Simulation summary

Ta4CoAs [P4/mcc]
functional: r²SCAN+rVV10
V/N: 16.0 Å³/atom

A15 Nb3Bi
functional: r2SCAN
ΔEf: -0.05 eV atom⁻¹

Sc3SbTe2 [Immm, no. 71]
functional: r2SCAN
net spin moment: 0.00 μB/atom

Cd3Te2S [P3m1, no. 156]
functional: Boltzmann equation in r²SCAN
relative coherence contribution to the lattice thermal conductivity at 300 K (BTE, r2SCAN): 2.29 %
lattice thermal conductivity anisotropy ratio κ_max/κ_min at 300 K (BTE, r2SCAN): 1.04
300 K lattice thermal conductivity (LTC) in the lowest-κ direction from r2SCAN Boltzmann transport calculations: 3.52 W/mK
average relative linewidth ⟨Γ/ω⟩ at 300 K from the r2SCAN phonon Boltzmann equation: 2.97 %
Tr(κL)/3 (r2SCAN, T = 300 K): 3.61 W/mK

Cu3SbSe3 [P212121, no. 19]
functional: a fit to the RPA's screening (on r²SCAN's bands)
screening wave vector: 1.25 Å⁻¹

Tb5Ru2O12 [C2/m, no. 12]
functional: r2SCAN
remark: 4f moments left out
maximum atomic magnetic moment μ_max: 1.34 μB
magnetization: 0.00 T
energetic preference for ferromagnetism over the lowest-lying alternative ordering: -14 meV per magnetic atom

SiTe [Pnma, no. 62]
functional: r²SCAN+rVV10
mass density: 4.83 g cm⁻³
E_compound − E_competing phases: 353 meV per atom
atomization energy per atom: 3.39 eV atom⁻¹
total DOS at the Fermi energy: 0.02 per eV per atom

Ga2SbS4 [P4/nnc, no. 126]
functional: G0W0 with spin-orbit coupling
calculated bandgap energy: 3.14 eV

D022 TaAl3
functional: r2SCAN
mass density: 6.95 g cm⁻³
E_compound − E_competing phases: -119 meV per atom
atomization energy per atom: 5.05 eV atom⁻¹
total DOS at the Fermi energy: 0.16 per eV per atom
lab value: density 7.02 g/cm³ (298 K), cohesive energy 4.79 eV per atom (DO22, derived from heat of formation)

CaFeOSe [Pnma, no. 62]
functional: r2SCAN
r2SCAN BTE mean free path Λ50 at 50% thermal conductivity accumulation at 300 K: 40.3 nm
relative weight of four-phonon processes in the scattering of heat-conducting phonons at 300 K (r2SCAN Boltzmann transport): 9.9 %

Li2Ti12O25 [P1, no. 1]
functional: HSE06
V/N: 12.4 Å³/atom

Ca6SnO8 [Fm-3m, no. 225]
functional: HSE06
calculated minimum direct energy gap: 4.94 eV
calculated Eg (with SOC): 4.92 eV
mass density: 3.75 g cm⁻³
E_compound − E_competing phases: 3 meV per atom

SrWN3 [P1, no. 1]
functional: DD-r²SCANH with spin-orbit coupling
energy by which the lowest direct gap exceeds the band gap with the DD-r2SCANH functional: 0.28 eV

CdBeSe2 [I-42d, no. 122]
functional: HSE06
calculated bandgap energy: 2.81 eV

YPtAl [Pnma, no. 62]
functional: r2SCAN
mass density: 8.78 g cm⁻³
E_compound − E_competing phases: -71 meV per atom
atomization energy per atom: 5.71 eV atom⁻¹
total DOS at the Fermi energy: 0.47 per eV per atom

HfGe [Cmcm, no. 63]
functional: r2SCAN
elastic shear modulus: 67 GPa
Young's modulus (Y): 172 GPa